B–O bond cleavage in B(OH)2-OSi(OH)3 (a borosilicate glass cluster model) by HF2⁻ in aqueous solution, 6 further explicit waters, etchant at 1 mol/L, associative path / ωB97M-V/SMD//B3LYP-D4 (remark: this method missed its lab check) / electronic energy of the reactant complex relative to the separated reactants: -57.6 kJ/mol / electronic energy of the first transition state relative to the separated reactants (B-F forms): -34.6 kJ/mol / electronic energy of the first intermediate relative to the separated reactants (adduct): -66.4 kJ/mol / electronic energy of the second transition state relative to the separated reactants (H transfer): -49.3 kJ/mol / electronic energy of the second intermediate relative to the separated reactants (adduct): -49.4 kJ/mol / electronic energy of the third transition state relative to the separated reactants (B-O breaks): -39.3 kJ/mol
wet-etch step in which OH⁻ breaks the Ge-O bond of GeH3-OH in water, 3 further explicit waters, etchant at 1 mol/L, associative path / ωB97M-V/SMD//B3LYP-D4 (remark: this method missed its lab check) / electronic energy of the reactant complex relative to the separated reactants: -40.1 kJ/mol / electronic energy of the first transition state relative to the separated reactants (Ge-O forms and H transfer): -9.4 kJ/mol / electronic energy of the intermediate relative to the separated reactants (adduct): -33.1 kJ/mol / electronic energy of the second transition state relative to the separated reactants (Ge-O breaks and H transfer): -11.6 kJ/mol / electronic energy of the product complex relative to the separated reactants: -40.0 kJ/mol
the aqueous cleavage of the Si-N bond of SiF3-NHSiF3 (a cluster model of silicon nitride) by HF with H3O⁺, 3 further explicit waters, etchant at 1 mol/L, its parts already together, associative path / ωB97M-V/SMD//B3LYP-D4 (remark: this method missed its lab check) / electronic energy of the reactant complex relative to the separated reactants: -30.8 kJ/mol / electronic energy of the first transition state relative to the separated reactants (Si-F forms and H transfer): -30.1 kJ/mol / electronic energy of the first intermediate relative to the separated reactants (adduct): -76.6 kJ/mol / electronic energy of the second transition state relative to the separated reactants (H transfer): -44.7 kJ/mol / electronic energy of the second intermediate relative to the separated reactants (adduct): -74.3 kJ/mol / electronic energy of the third transition state relative to the separated reactants (Si-N breaks): -62.9 kJ/mol
Si-Si bond of the silicon cluster model Si(OH)3-Si(OH)3 undergoing oxidation by H2O2 in aqueous solution, 3 further explicit waters, etchant at 1 mol/L, multistep oxidation / ωB97M-V/SMD//B3LYP-D4 (remark: this method missed its lab check) / electronic energy of the reactant complex relative to the separated reactants: -58.0 kJ/mol / electronic energy of the first transition state relative to the separated reactants (Si-O forms and H transfer): -5.0 kJ/mol / electronic energy of the intermediate relative to the separated reactants (adduct): -6.5 kJ/mol / electronic energy of the second transition state relative to the separated reactants (Si-O forms, Si-Si breaks, O-O breaks and 2 H transfers): 21.8 kJ/mol / electronic energy of the product complex relative to the separated reactants: -664.1 kJ/mol
aqueous OH⁻ etching of the Si–Si bond in Si(OH)3-SiH2PH2, a cluster model of P-doped Si, 3 further explicit waters, etchant at 1 mol/L, associative path / ωB97M-V/SMD//B3LYP-D4 (remark: this method missed its lab check) / electronic energy of the reactant complex relative to the separated reactants: -91.3 kJ/mol / electronic energy of the first transition state relative to the separated reactants (Si-O forms and H transfer): -44.3 kJ/mol / electronic energy of the first intermediate relative to the separated reactants (adduct): -72.4 kJ/mol / electronic energy of the second transition state relative to the separated reactants (Si-Si breaks): -63.6 kJ/mol / electronic energy of the second intermediate relative to the separated reactants (with the bond broken and a new group on the center): -103.9 kJ/mol / electronic energy of the third transition state relative to the separated reactants (H transfer): -79.7 kJ/mol
the aqueous cleavage of the Sc-O bond of Sc(OH)2(H2O)-OSi(OH)3 (a cluster model of a silicate of Sc) by HF with H3O⁺, 3 further explicit waters, etchant at 1 mol/L, its parts already together, a path on which the metal first binds the new group / ωB97M-V/SMD//B3LYP-D4 (remark: this method missed its lab check; includes the metal's uptake of water; the metal may hold too few waters; forms with a further bridge, which can be much lower, were left out) / electronic energy of the reactant complex relative to the separated reactants: -214.6 kJ/mol / electronic energy of the first transition state relative to the separated reactants (Sc-F forms): -199.8 kJ/mol / electronic energy of the first intermediate relative to the separated reactants (with the bond whole and a new group other than water on the metal): -252.1 kJ/mol / electronic energy of the second transition state relative to the separated reactants (2 H transfers): -187.1 kJ/mol / electronic energy of the second intermediate relative to the separated reactants (with the bond whole and a new group other than water on the metal): -215.2 kJ/mol / electronic energy of the third transition state relative to the separated reactants (Sc-O breaks): -192.5 kJ/mol
aqueous cleavage of the Si-N bond of Si(OSi(OH)3)(OH)2-NHSiH3 (a cluster model of nitride with silica on it) by F⁻ with NH4⁺, 3 further explicit waters, etchant at 1 mol/L, its parts already together, associative path / ωB97M-V/SMD//B3LYP-D4 (remark: this method missed its lab check) / electronic energy of the reactant complex relative to the separated reactants: -75.7 kJ/mol / electronic energy of the first transition state relative to the separated reactants (Si-F forms): -51.1 kJ/mol / electronic energy of the first intermediate relative to the separated reactants (adduct): -83.5 kJ/mol / electronic energy of the second transition state relative to the separated reactants (H transfer): -41.2 kJ/mol / electronic energy of the second intermediate relative to the separated reactants (adduct): -78.2 kJ/mol / electronic energy of the third transition state relative to the separated reactants (H transfer): -58.7 kJ/mol
the aqueous cleavage of the Si-N bond of SiF3-NHSiH3 (a cluster model of silicon nitride) by HF, 2 further explicit waters, etchant at 1 mol/L, associative path / ωB97M-V/SMD//B3LYP-D4 (remark: this method missed its lab check) / electronic energy of the reactant complex relative to the separated reactants: -22.7 kJ/mol / electronic energy of the first transition state relative to the separated reactants (Si-F forms and H transfer): -24.1 kJ/mol / electronic energy of the first intermediate relative to the separated reactants (adduct): -53.7 kJ/mol / electronic energy of the second transition state relative to the separated reactants (H transfer): -49.0 kJ/mol / electronic energy of the second intermediate relative to the separated reactants (adduct): -84.3 kJ/mol / electronic energy of the third transition state relative to the separated reactants (Si-O forms): -78.9 kJ/mol
H2O2 cleavage of the Al-N bond in Al(NH2)2(NH3)-NHAl(NH2)2(NH3), a cluster model of AlN, in aqueous solution, with the O-O bond of H2O2 left intact, 3 further explicit waters, etchant at 1 mol/L, a path on which the metal first binds the new group / ωB97M-V/SMD//B3LYP-D4 (remark: this method missed its lab check; includes the metal's uptake of water; the metal may hold too few waters; forms with a further bridge, which can be much lower, were left out) / electronic energy of the reactant complex relative to the separated reactants: -327.0 kJ/mol / electronic energy of the first transition state relative to the separated reactants (Al-O forms): -289.2 kJ/mol / electronic energy of the intermediate relative to the separated reactants (with the bond whole and a new group other than water on the metal): -336.0 kJ/mol / electronic energy of the second transition state relative to the separated reactants (Al-N breaks): -281.6 kJ/mol / electronic energy of the product complex relative to the separated reactants: -333.0 kJ/mol
the aqueous cleavage of the B-O bond of B(OH)2-OSi(OH)3 (a cluster model of borosilicate glass) by water, no further explicit waters, etchant at 1 mol/L, direct path with no adduct / ωB97M-V/SMD//B3LYP-D4 (remark: this method missed its lab check) / electronic energy of the reactant complex relative to the separated reactants: -23.6 kJ/mol / electronic energy of the transition state relative to the separated reactants (B-O forms, B-O breaks and H transfer): 102.7 kJ/mol / electronic energy of the product complex relative to the separated reactants: -23.0 kJ/mol
Si-H bond cleavage in Si(SiH3)3-H (Si cluster model) by aqueous F⁻, 1 further explicit water, etchant at 1 mol/L, associative path / ωB97M-V/SMD//B3LYP-D4 (remark: this method missed its lab check; with so few waters the separated reactants lie too high, so the etchant seems too reactive) / electronic energy of the reactant complex relative to the separated reactants: -29.7 kJ/mol / electronic energy of the first transition state relative to the separated reactants (Si-F forms): -16.8 kJ/mol / electronic energy of the intermediate relative to the separated reactants (adduct): -28.6 kJ/mol / electronic energy of the second transition state relative to the separated reactants (Si-H breaks and H transfer): 62.5 kJ/mol / electronic energy of the product complex relative to the separated reactants: -61.3 kJ/mol
reaction SiH2(SiH3)-SiH3 + F⁻ (Si-Si cleavage, aqueous, Si cluster model), 6 further explicit waters, etchant at 1 mol/L, associative path / ωB97M-V/SMD//B3LYP-D4 (remark: this method missed its lab check) / electronic energy of the reactant complex relative to the separated reactants: -26.9 kJ/mol / electronic energy of the first transition state relative to the separated reactants (Si-F forms): 6.7 kJ/mol / electronic energy of the first intermediate relative to the separated reactants (adduct): 0.5 kJ/mol / electronic energy of the second intermediate relative to the separated reactants (with the bond broken and a new group on the center): 35.2 kJ/mol / electronic energy of the third intermediate relative to the separated reactants (with the bond broken and a new group on the center): 31.8 kJ/mol / electronic energy of the fourth transition state relative to the separated reactants (2 H transfers): 59.7 kJ/mol
aqueous cleavage of the Si-N bond of SiCl(OH)2-NHSiH3 (a cluster model of nitride with leftover Cl) by HF with HCl, 3 further explicit waters, etchant at 1 mol/L, its parts already together, associative path / ωB97M-V/SMD//B3LYP-D4 (remark: this method missed its lab check) / electronic energy of the reactant complex relative to the separated reactants: -49.2 kJ/mol / electronic energy of the first transition state relative to the separated reactants (Si-F forms): -36.1 kJ/mol / electronic energy of the intermediate relative to the separated reactants (adduct): -113.3 kJ/mol / electronic energy of the second transition state relative to the separated reactants (Si-N breaks): -82.4 kJ/mol / electronic energy of the product complex relative to the separated reactants: -138.1 kJ/mol
the aqueous oxidation of the Ge-Ge bond of Ge(OGeH3)2(GeH3)-GeH3 (a cluster model of germanium under its native oxide) by peracetic acid, 3 further explicit waters, etchant at 1 mol/L, multistep oxidation / ωB97M-V/SMD//B3LYP-D4 (remark: this method missed its lab check) / electronic energy of the reactant complex relative to the separated reactants: -54.9 kJ/mol / electronic energy of the first transition state relative to the separated reactants (Ge-O forms and 4 H transfers): 14.2 kJ/mol / electronic energy of the intermediate relative to the separated reactants (adduct): -40.3 kJ/mol / electronic energy of the product complex relative to the separated reactants: -441.2 kJ/mol
aqueous cleavage of the Si-O bond of Si(CH3)2-O in the ring Si(CH3)2O(SiH2O)2 (a cluster model of a low-k organosilicate) by H3PO4, 3 further explicit waters, etchant at 1 mol/L, direct path with no adduct / ωB97M-V/SMD//B3LYP-D4 (remark: this method missed its lab check) / electronic energy of the reactant complex relative to the separated reactants: -35.9 kJ/mol / electronic energy of the transition state relative to the separated reactants (Si-O forms, Si-O breaks and 3 H transfers): 37.7 kJ/mol / electronic energy of the product complex relative to the separated reactants: -55.3 kJ/mol
the aqueous cleavage of the Sc-O bond of ScCl2(H2O)-OSc(OH)2(H2O) (a cluster model of Sc2O3) by H2O2 (keeping its O-O bond), 3 further explicit waters, etchant at 1 mol/L, a path on which the metal first binds the new group / ωB97M-V/SMD//B3LYP-D4 (remark: this method missed its lab check; includes the metal's uptake of water; the metal may hold too few waters; forms with a further bridge, which can be much lower, were left out) / electronic energy of the reactant complex relative to the separated reactants: -161.8 kJ/mol / electronic energy of the first transition state relative to the separated reactants (Sc-O forms): -160.6 kJ/mol / electronic energy of the first intermediate relative to the separated reactants (with the bond whole and a new group other than water on the metal): -175.1 kJ/mol / electronic energy of the second transition state relative to the separated reactants (H transfer): -171.1 kJ/mol / electronic energy of the second intermediate relative to the separated reactants (with the bond whole and a new group other than water on the metal): -191.5 kJ/mol / electronic energy of the third transition state relative to the separated reactants (Sc-O forms, Sc-O breaks and H transfer): -134.1 kJ/mol
Sc–N bond cleavage in ScF2(H2O)-NHSc(OH)2(H2O) (a cluster model of ScN) by F⁻ in aqueous solution, 3 further explicit waters, etchant at 1 mol/L, a path on which the metal first binds the new group / ωB97M-V/SMD//B3LYP-D4 (remark: this method missed its lab check; includes the metal's uptake of water; the metal may hold too few waters; forms with a further bridge, which can be much lower, were left out) / electronic energy of the reactant complex relative to the separated reactants: -163.9 kJ/mol / electronic energy of the first transition state relative to the separated reactants (Sc-F forms): -137.6 kJ/mol / electronic energy of the intermediate relative to the separated reactants (with the bond whole and a new group other than water on the metal): -184.9 kJ/mol / electronic energy of the second transition state relative to the separated reactants (Sc-N breaks and H transfer): -129.5 kJ/mol / electronic energy of the product complex relative to the separated reactants: -239.0 kJ/mol
In-As bond-breaking step in wet etching of InAs (modeled by the In(OH)2(H2O)-AsH2 cluster) by liquid water, 4 further explicit waters, in pure water, hydrolysis / ωB97M-V/SMD//B3LYP-D4 (remark: this method missed its lab check; includes the metal's uptake of water; the metal may hold too few waters) / electronic energy of the reactant complex relative to the separated reactants: -74.4 kJ/mol / electronic energy of the first transition state relative to the separated reactants (H transfer): 39.4 kJ/mol / electronic energy of the intermediate relative to the separated reactants (with the bond whole and no new group other than water on the metal): -18.5 kJ/mol / electronic energy of the second transition state relative to the separated reactants (In-As breaks): -17.0 kJ/mol / electronic energy of the product complex relative to the separated reactants: -20.3 kJ/mol
the aqueous cleavage of the Zr-O bond of ZrF3-OSi(OH)3 (a cluster model of a silicate of Zr) by OH⁻, 3 further explicit waters, etchant at 1 mol/L, hydrolysis / ωB97M-V/SMD//B3LYP-D4 (remark: this method missed its lab check; includes the metal's uptake of water; the metal may hold too few waters; forms with a further bridge, which can be much lower, were left out) / electronic energy of the reactant complex relative to the separated reactants: -212.8 kJ/mol / electronic energy of the transition state relative to the separated reactants (Zr-O breaks): -158.0 kJ/mol / electronic energy of the product complex relative to the separated reactants: -185.7 kJ/mol
aqueous cleavage of the Si-O bond of Si-OH at a corner of the cube Si8O12, whose other corners bear H (a cluster model of SiO2) by F⁻, 3 further explicit waters, etchant at 1 mol/L, associative path / ωB97M-V/SMD//B3LYP-D4 (remark: this method missed its lab check) / electronic energy of the reactant complex relative to the separated reactants: -56.0 kJ/mol / electronic energy of the first transition state relative to the separated reactants (Si-F forms): -32.8 kJ/mol / electronic energy of the intermediate relative to the separated reactants (adduct): -57.5 kJ/mol / electronic energy of the second transition state relative to the separated reactants (Si-O breaks): 45.7 kJ/mol / electronic energy of the product complex relative to the separated reactants: 34.2 kJ/mol
oxidation of the Si–Si bond in the silicon cluster model Si(SiH3)(OH)2-SiH3 by ClO⁻ in aqueous solution, 3 further explicit waters, etchant at 1 mol/L, one-step oxidation / ωB97M-V/SMD//B3LYP-D4 (remark: this method missed its lab check) / electronic energy of the reactant complex relative to the separated reactants: -57.5 kJ/mol / electronic energy of the transition state relative to the separated reactants (2 Si-O bonds form, Si-Si breaks and O-Cl breaks): -32.0 kJ/mol / electronic energy of the product complex relative to the separated reactants: -599.1 kJ/mol
Si–O bond cleavage in SiF3-OSi(OH)3 (a cluster model of SiO2) by F⁻ in aqueous solution, 4 further explicit waters, etchant at 1 mol/L, associative path / ωB97M-V/SMD//B3LYP-D4 (remark: this method missed its lab check) / electronic energy of the reactant complex relative to the separated reactants: -69.3 kJ/mol / electronic energy of the first transition state relative to the separated reactants (Si-F forms): -72.6 kJ/mol / electronic energy of the first intermediate relative to the separated reactants (adduct): -124.7 kJ/mol / electronic energy of the second transition state relative to the separated reactants (Si-O forms): -106.0 kJ/mol / electronic energy of the second intermediate relative to the separated reactants (adduct): -130.3 kJ/mol / electronic energy of the third transition state relative to the separated reactants (2 H transfers): -86.9 kJ/mol